| compound | system | theory | remark | energy relative to the adsorbed state N* [eV] |
|---|---|---|---|---|
| subsurface interstitial N under the Mo(110) surface | the most weakly bound atom of an adsorbed layer of 10.7 N atoms/nm² (6 per cell), with the others left on the surface, most stable site up to 2.15 Å deep | RPBE on rescaled rev-vdW-DF2 geometries | the same calculation in rev-vdW-DF2 missed its lab check on pure metals | -0.10 |
| subsurface interstitial N under the W(110) surface | the most weakly bound atom of an adsorbed layer of 5.3 N atoms/nm² (3 per cell), with the others left on the surface, most stable site up to 2.15 Å deep | rev-vdW-DF2 | this method missed its lab check on pure metals | 1.80 |
| subsurface interstitial N under the Ni/Si-terminated NiSi(111) surface | axes b < a < c, the most weakly bound atom of an adsorbed layer of 5.2 N atoms/nm² (4 per cell), with the others left on the surface, most stable site 2.15 to 4.3 Å deep | rev-vdW-DF2 | this method missed its lab check on pure metals; the layer reconstructs the surface, and other reconstructions may be lower | 2.23 |
| interstitial N in the subsurface of Al-terminated RuAl(100) | 4 N adatoms per cell (5.6 nm⁻²), the most weakly bound one moved to its preferred site between 2.15 and 4.3 Å deep while the rest remain adsorbed | r2SCAN+rVV10 on rescaled rev-vdW-DF2 geometries | the same calculation in rev-vdW-DF2 missed its lab check on pure metals | 1.12 |